DFT results

Q: What does SevenNet-l3i5 (machine-learned potential) give for a neutral missing Ag atom in sylvanite (AuAgTe4) (24-atom cell, from the pure elements)?
A: The defect formation energy is 0.30 eV.

Task: estimate the DFT-PBE result for a neutral Si antisite on the Ge site in Zn2GeSiN4 (space group Pc, #7) (32-atom cell, from the pure elements) (remark: doubtful: it includes the strain energy of another functional's geometry).
Answer: defect formation energy -2.45 eV

Q: What does PET-MAD-S 1.6 (machine-learned potential) give for a neutral missing C atom in ZrTaC2 (space group R-3m, #166) (28-atom cell, from the pure elements)?
A: The defect formation energy is 1.22 eV.

Task: estimate the DFT-PBEsol result for a neutral missing Si atom in HfPtSi (space group F-43m, #216) (24-atom cell, from the pure elements).
Answer: defect formation energy 3.87 eV

Task: estimate the DFT-r2SCAN result for a neutral As antisite on the Ga site (site 2 of 8) in Ga8P3As3Sb2 (space group Pm, #6) (32-atom cell, from the pure elements) (remark: doubtful).
Answer: defect formation energy 2.20 eV

Q: What does DFT-PBE give for a neutral missing O atom in delafossite PtCoO2 (28-atom cell, from the pure elements) (remark: doubtful: it includes the strain energy of another functional's geometry)?
A: The defect formation energy is 2.88 eV.

Task: estimate the PET-OMAD-S (machine-learned potential) result for a neutral W antisite on the Re site in WReO6 (space group P4/mmm, #123) (32-atom cell, from the pure elements).
Answer: defect formation energy -1.73 eV

Task: estimate the SevenNet-l3i5 (machine-learned potential) result for a neutral missing Sb atom in TiGeSb (space group P4/nmm, #129) (24-atom cell, from the pure elements).
Answer: defect formation energy 1.93 eV

Task: estimate the DFT-PBEsol result for a neutral missing W atom in hexagonal WSi2 (space group P6222, #180) (27-atom cell, W-rich).
Answer: defect formation energy 2.20 eV

Task: estimate the DFT-PBE result for a neutral Li interstitial in TaNbO5 (space group Pm) (28-atom cell, from the pure elements).
Answer: defect formation energy -1.73 eV

Q: What does PBE+D3 give for a neutral Se antisite on the Sb site (5-fold site) in Sb2Se3 (space group Pnma, #62) (40-atom cell, Se-rich) (remark: doubtful: it includes the strain energy of another functional's geometry)?
A: The defect formation energy is 0.97 eV.

Q: What does DFT-PBEsol give for neutral O at an interstitial site in VNbC2 (space group R-3m, #166) (28-atom cell, from the pure elements)?
A: The defect formation energy is 2.11 eV.

Q: What does PET-MAD-S 1.6 (machine-learned potential) give for a neutral Sn antisite on the P site in SnP3 (space group R-3m, #166) (32-atom cell, P-rich)?
A: The defect formation energy is 0.54 eV.

Task: estimate the DFT-PBE result for a neutral Ta vacancy in M'-YTaO4 (space group P2/c) (24-atom cell, from the pure elements) (remark: doubtful).
Answer: defect formation energy 17.50 eV

Q: What does DFT-PBEsol give for a neutral As vacancy (next to 2 Ti and 4 W) in TiWAs2 (space group Imm2) (under +1% of biaxial strain in the (010) plane ({100} on the underlying tetragonal axes), 36-atom cell, from the pure elements)?
A: The defect formation energy is 4.13 eV.

Task: estimate the PET-MAD-S 1.6 (machine-learned potential) result for a neutral missing N atom in InGaNAs (space group R3m, #160) (under -1% of biaxial strain in the (0001) plane (on the ordered crystal's own axes), 28-atom cell, from the pure elements).
Answer: defect formation energy 1.42 eV

Q: What does DFT-PBE give for a neutral missing Rb atom in rock-salt RbI (space group Fm-3m, #225) (32-atom cell, I-rich)?
A: The defect formation energy is 0.97 eV.

Q: What does PET-OMAD-S (machine-learned potential) give for a neutral Nb antisite on the Ta site in TaNbN2 (space group Amm2, #38) (under +3% of biaxial strain in the (11-20) plane, 32-atom cell, from the pure elements)?
A: The defect formation energy is -0.09 eV.

Task: estimate the PBE+D3(BJ) result for a neutral Sb antisite on the In site in InAl2Sb3 (space group P3m1, #156) (24-atom cell, from the pure elements) (remark: doubtful: it includes the strain energy of another functional's geometry).
Answer: defect formation energy 1.50 eV

Task: estimate the PBE+D3(BJ) result for a neutral O vacancy (next to 2 Ge and 1 Si) in GeSiO4 (space group Cmmm) (24-atom cell, from the pure elements) (remark: doubtful: it includes the strain energy of another functional's geometry).
Answer: defect formation energy 4.54 eV

Task: estimate the DFT-PBE result for a neutral O interstitial in TiRuO4 (space group P-421m) (24-atom cell, from the pure elements).
Answer: defect formation energy 2.17 eV

Q: What does DFT (LDA) give for a neutral H vacancy in fluorite-type NbH2 (space group Fm-3m) (24-atom cell, Nb-rich) (remark: doubtful: it includes the strain energy of another functional's geometry)?
A: The defect formation energy is 0.18 eV.

Q: What does DFT-PBE give for a neutral missing Se atom (site 2 of 5) in Zn6SSe5 (space group P3m1, #156) (36-atom cell, from the pure elements) (remark: doubtful: it includes the strain energy of another functional's geometry)?
A: The defect formation energy is 2.85 eV.

Q: What does PET-MAD-S 1.6 (machine-learned potential) give for a neutral C interstitial in Hf2ZrC2N (space group P3m1) (under +2.4% of biaxial strain in the (0001) plane, 24-atom cell, from the pure elements)?
A: The defect formation energy is 3.48 eV.

Q: What does PET-OMat-S (machine-learned potential) give for a neutral H interstitial in Nb2S3Te (space group Pmn21) (24-atom cell, from the pure elements) (remark: doubtful: it includes the strain energy of another functional's geometry)?
A: The defect formation energy is -0.41 eV.

Q: What does PET-OMat-S (machine-learned potential) give for a neutral missing Se atom in Cd2SSe (space group R-3m, #166) (28-atom cell, from the pure elements)?
A: The defect formation energy is 1.49 eV.

Task: estimate the PET-MAD-S 1.6 (machine-learned potential) result for a neutral Cd vacancy (site 1 of 5) in Cd5HgSe5Te (space group P3m1) (36-atom cell, from the pure elements).
Answer: defect formation energy 2.46 eV

Q: What does r²SCAN+D4 give for a neutral missing Te atom (site 3 of 3) in BiSb3Se3Te3 (space group Cm, #8) (30-atom cell, from the pure elements) (remark: doubtful: it includes the strain energy of another functional's geometry)?
A: The defect formation energy is 1.66 eV.

Q: What does DFT (LDA) give for a neutral vanadium antisite on the W site in WVSe4 (space group P-6m2, #187) (24-atom cell, from the pure elements) (remark: doubtful: it includes the strain energy of another functional's geometry)?
A: The defect formation energy is -0.44 eV.

Q: What does SCC-DFTB (tight binding) give for a neutral Si vacancy in diamond cubic Si (space group Fd-3m) (32-atom cell, from the pure elements) (remark: doubtful)?
A: The defect formation energy is 4.49 eV.
As measured, Si (Fd-3m) has a vacancy formation energy of 3.6 eV (error 0.2 eV).

Task: estimate the PET-OMat-S (machine-learned potential) result for a neutral missing Si atom (next to 4 Si) in Sn3Si5 (space group P-43m, #215) (32-atom cell, Sn-rich).
Answer: defect formation energy 3.19 eV

Q: What does PET-OMat-S (machine-learned potential) give for a neutral missing Sb atom in marcasite-type RuSb2 (24-atom cell, Sb-rich)?
A: The defect formation energy is 3.03 eV.